Calculated properties

Q: What does a learned potential, which relaxed it where DFT didn't give for Na₂W₆O₁₇ in Immm, #71?
A: The MLIP-optimized volume is 12.16 Å³/atom, the formation energy E_f from a purely MLIP-based relaxation is -2.166 eV per atom and the MLIP E_hull (MLIP-relaxed structure) is 58 meV per atom.

Q: What does r2SCAN+rVV10 give for PrMgAl₄ in F4̄3m, #216?
A: The atomic volume is 20 Å³/atom.

Q: What does r2SCAN give for Y3Pt in Pnma?
A: The atomic volume is 28 Å³/atom.

Q: What does r2SCAN+rVV10 give for BaSnSiS₄ in P2₁, #4?
A: The atomic volume is 25 Å³/atom.

Q: What does r2SCAN+U give for Fe₃(OH)F₅ in P1, #1?
A: The ρ is 4.04 g/cm³ and the signed distance to the hull of all other phases (positive above) is 50 meV per atom.

Task: estimate the r2SCAN+U result for Cs3NiO2(O2)2 in P-1.
Answer: ρ 4.00 g/cm³ and signed distance to the hull of all other phases (positive above) 18 meV per atom

Task: estimate the HSE06 result for RbLiSiN2 in Cccm.
Answer: magnetic moment per atom 0.0 Bohr magnetons per atom

Task: estimate the r2SCAN with spin-orbit coupling result for BiIrSe2S in Pnma.
Answer: VBM spin splitting (r2SCAN) 0.000 meV, Rashba parameter at the VBM (r2SCAN) 0.00 eV Å, r2SCAN spin splitting at the conduction band minimum 0.000 meV, Rashba coupling strength αR at the bottom of the conduction band in r2SCAN 0.00 eV Å and valley splitting Δv of the valence band edge at the r²SCAN level 0.000 meV

Task: estimate the r2SCAN+rVV10 result for BaHfF6 in P21212.
Answer: E_f -4.1 eV per atom

Task: estimate the r2SCAN+rVV10 result for BaPb(CO₃)₂ in P1̄, #2.
Answer: magnetic moment per atom 0.0 Bohr magnetons per atom

Task: estimate the r2SCAN+rVV10 result for ordered Rb₀.₅Na₀.₅VO₃ in C2/c, #15.
Answer: ρ 3.35 g/cm³, signed distance to the hull of all other phases (positive above) -4 meV per atom and atomisation energy per atom 5.44 eV per atom

Task: estimate the r2SCAN result for OsSi₃P₃H in Cmc2₁, #36.
Answer: E_f -0.3 eV per atom